Calculated properties

At the DFT (r2SCAN) level, ZrCo2P2(11-20) surface (space group P-3m1, No. 164) (7.3 Å film) shows a vacuum work function of 4.36 eV.

According to HSEsol, Hf2CrN3(001) surface (space group I4/mmm, No. 139) (6.6 Å film) (remark: doubtful: this k-mesh is coarse for a metal) has a vacuum work function of 2.13 eV.

According to r²SCAN+SOC, IrRhZnGa(110) surface (space group F-43m, No. 216) (6.3 Å film) has a vacuum work function of 4.84 eV.

According to BEEF-vdW, Ba2Pt6GaAs(11-20) surface (space group R-3m, No. 166) (13.4 Å film) has a vacuum work function of 4.48 eV.

According to EV93, Cu4ZnAl(010) surface (space group C2/m, No. 12) (3.5 Å film) has a vacuum work function of 3.89 eV.

At the AM05 level, CoNiAs(10-10) surface (space group P-62m, No. 189) (5.2 Å film) shows a vacuum work function of 4.52 eV.

At the hybrid DFT (HSE06) level, Sr2MgZn(110) surface (space group P4/mmm, No. 123) (13.7 Å film) shows a vacuum work function of 2.70 eV.

At the DFT (PBEsol) level, YRu2Ge2(100) surface (space group I4/mmm, No. 139) (6.3 Å film) shows a vacuum work function of 4.40 eV.

According to DFT (r2SCAN), WTiSi2C4(11-20) surface (space group P3m1, No. 156) (4.7 Å film) has a vacuum work function of 4.34 eV.

At the r²SCAN+rVV10 level, a sheet of MoVSeTe3 (space group C2/m, No. 12) (2 layers) shows a vacuum work function of 5.03 eV.

When MoSi2 (I4/mmm) is measured, the work function is 4.73 eV. According to BLYP, a (001) slab of moly disilicide (MoSi2) (space group Pnma, No. 62) (8.4 Å film) has a vacuum work function of 3.48 eV.

At the hybrid DFT (HSE06) level, CoAgAl2(11-20) surface (space group P-3m1, No. 164) (8.5 Å film) shows a vacuum work function of 4.29 eV.